At the a mean-field microkinetic model on optB88-vdW//rev-vdW-DF2 (worse than guessing on published processes) level, Mo deposition on an Mo(110) substrate by thermal ALD with sequential exposures to MoOCl4 and then H2 (doses: 10 Pa for 2 s then 100 Pa for 10 s, with 5 s purges) (remark: this model missed its lab check; saturation is unsure, as dense layers rebuild the surface; no growth of Mo, with solid MoO2 favoured; that may be false, as this functional puts deposition too far uphill) shows a net growth per cycle of molybdenum at a deposition temperature of 200 °C of 0.00 atoms/nm², a net growth per cycle of molybdenum at a deposition temperature of 300 °C of 0.00 atoms/nm² and a net growth per cycle of molybdenum at a deposition temperature of 400 °C of 0.00 atoms/nm².